First-principles data

Calculations on Mg<sub>2</sub>ZnO<sub>3</sub> [No. 15] with vdW-DF-cx (remark: doubtful: it includes the strain energy of another functional's geometry) yield a formation energy per atom of -2.49 eV atom⁻¹.
With mBEEF, we obtain for ScRe2 [P63/mmc] (remark: doubtful: it includes the strain energy of another functional's geometry) a formation energy per atom of -0.36 eV atom⁻¹.
With SOGGA, we obtain for Ag4Cu [P4/mmm] (remark: doubtful: it includes the strain energy of another functional's geometry) a formation energy per atom of 0.06 eV atom⁻¹.
With r2SCAN+rVV10, we obtain for Ru4NiAl5 [C2/m] (remark: doubtful: it includes the strain energy of another functional's geometry) a formation energy per atom of -0.74 eV atom⁻¹.
Calculations on LaSe<sub>2</sub> [No. 71] with MACE-MPA-0+D3(BJ) (machine-learned potential) yield a formation energy per atom of -1.76 eV atom⁻¹.
With MS-PBEl, we obtain for ordered PdSe<sub>0.5</sub>S<sub>1.5</sub> [No. 4] (remark: doubtful: it includes the strain energy of another functional's geometry) a formation energy per atom of -0.23 eV atom⁻¹.
With DFT-r2SCAN, we obtain for HfTi11N16 [Pm] a formation energy per atom of -1.60 eV atom⁻¹.
With DFT-r2SCAN, we obtain for tetragonal LaVO4 [I41/amd] a formation energy per atom of -3.33 eV atom⁻¹.